Calculated properties

r2SCAN run on ScMo3 in P4/nmm finished: modulus of rigidity (G) = 81 GPa, Young modulus = 204 GPa
HSE06 run on Cs2Ba3Mo3Re2O20 in Cc finished: computed electronic band gap = 4.7 eV
r2SCAN run on Li2Mg27Zn8Hf2O40 in P1 finished: bulk elastic modulus = 164 GPa
r2SCAN run on WRe3C2(10-11) surface in P-6m2 finished: E_surf = 3.8 J m⁻²
vdW-DF3-opt2 run on RbPb2I4Br in P2_1/c finished: mass density = 6.02 g/cc, decomposition energy ΔE_d (compound minus competing phases) = 14 meV atom⁻¹
r2SCAN+rVV10 run on CsYIr4Ge4 in P4/mmm finished: formation energy from the elements = -0.6 eV per atom
HSE06 run on IrO3 in Pnna finished: computed electronic band gap = 1.1 eV
r2SCAN run on AlSi3C3N(11-20) surface in P3m1 finished: valence band maximum below the vacuum level = 5.2 eV
HSE06 run on ScHf6N9 in P-31m finished: computed energy gap including spin-orbit interaction = 2.33 eV
SCAN run on ordered MgSe1.5S0.5 in R-3 finished: formation energy from the elements = -1.0 eV per atom
r2SCAN run on Fe3GaB in C2/m finished: largest site-resolved magnetic moment = 2.71 μ_B, μ_0M_s = 0.00 T, absolute DOS spin polarization at E_F = 0.00 %, energetic preference for ferromagnetism over the lowest-lying alternative ordering = -11 meV per magnetic atom
r2SCAN run on MgGeO3(100) surface in C2/m finished: valence band maximum below the vacuum level = 8.2 eV
r2SCAN run on CsAgHfTe3 in Cmcm finished: V/N = 34 Å^3/atom
r2SCAN run on Ca2CdO3 in C2/c finished: bulk elastic modulus = 125 GPa
r2SCAN run on Li31Zr16N31 in Cm, neutral nitrogen-site vacancy (V_{N}), N-rich finished: defect formation enthalpy ΔH_f = 4.2 eV
r2SCAN+U run on ScRhV2O8 in C2/m finished: formation energy from the elements = -2.4 eV per atom